Calculated properties

DD-RSH-CAM run on Na2ZrTeO6 (space group R-3, no. 148) finished: calculated largest energy gap near the Fermi level = 6.140 eV, calculated HOMO-LUMO gap = 6.140 eV
DFT (PBEsol) run on Zr4C3P (space group R-3m), (11-20) surface, 5.1 Å film finished: density of electronic states g(E) within roughly 0.2 eV on either side of the Fermi level = 0.508 states/eV per atom